Cu2TiTe3 (P21/m), sheet, 1 layer by HSE12s (remark: doubtful) → calculated smallest direct gap 0.488 eV
AgIn2AsSe2 (I-4m2), (100) surface, 4.3 Å film by WC → calculated smallest direct gap 0.281 eV
CoVO4 (C2/m), (100) surface, 16.6 Å film by BEEF-vdW → calculated smallest direct gap 0.536 eV
Cu2CdGeS3Se (Cm) by GGA-PBEsol → calculated smallest direct gap 0.243 eV